Computed values

We ran HSE on a copper self-interstitial in CuSe<sub>2</sub>Y (No. 10) and found that its (+/0) CTL above the VBM is 1.58 eV and its (+/0) CTL below the CBM is 0.02 eV.
When a (0001)-oriented surface of CSc<sub>3</sub> (No. 166) (top layer Sc, then Sc and C) is calculated with r²SCAN, the workfunction is 3.81 eV.